DFT results

* In2 O1 Y6 [Fm3̄m, cubic]: r2SCAN+rVV10 mass per unit volume 5.75 g cm⁻³, decomposition energy ΔEd (compound minus competing phases) 51 meV per atom, cohesive energy 4.81 eV/atom, density of states at the Fermi level 0.58 per eV per atom
* Ag2 Ga2 Se1 Te3 [C2, monoclinic]: r2SCAN+rVV10 mass per unit volume 5.92 g cm⁻³, decomposition energy ΔEd (compound minus competing phases) 9 meV per atom, cohesive energy 3.17 eV/atom
* Ba2 Bi2 S1 Sr2 [I4/mmm, tetragonal]: r2SCAN+rVV10 mass per unit volume 5.37 g cm⁻³, decomposition energy ΔEd (compound minus competing phases) 16 meV per atom, cohesive energy 3.87 eV/atom
* Sb3 Sc10 Te3 [P2₁/m, monoclinic]: r2SCAN+rVV10 mass per unit volume 5.42 g cm⁻³, decomposition energy ΔEd (compound minus competing phases) 28 meV per atom, cohesive energy 4.61 eV/atom, density of states at the Fermi level 0.69 per eV per atom